[r2SCAN] monoclinic Al₃Ag₂Ba₂ [C2/m]: modulus of rigidity = 14.4 GPa, Young's modulus = 38.3 GPa, negative ratio of transverse to axial strain = 0.33, density ρ = 4.69 g/cm3, bulk modulus of elasticity = 35.5 GPa, universal anisotropic index = 4.3
[r2SCAN] monoclinic NbLaRa₂O₆ [C2/m]: pressure coefficient of the band gap dE_g/dP = 12.5 meV/GPa, calculated change in band gap per unit volumetric strain = -1.60 eV, calculated change in the smallest direct energy gap per unit volumetric strain = -2.98 eV, bulk modulus of elasticity = 128 GPa